Computed values

Task: estimate the PET-OMAD-S (machine-learned potential) result for Sn substituting for In in CuInSe2 [P-4m2] (1 in 8).
Answer: substitution energy E_sub 0.8 eV

Task: estimate the PBE result for the Si_As defect in Ag3AsO4 [P-43n] (1 out of 4).
Answer: substitution energy E_sub -3.4 eV